Simulation summary

## ZrI2Cl (Amm2, no. 38), point defect Br(I) (site 2 of 3), on 1 of 16 sublattice sites
LDA results
remark: doubtful: it includes the strain energy of another functional's geometry
energy of substitution: -0.41 eV

## La2TiIr3Si4 (C222, no. 21), point defect As(Si) (site 2 of 3), on 1 of 12 sublattice sites
GGA-PBEsol results
energy of substitution: 0.53 eV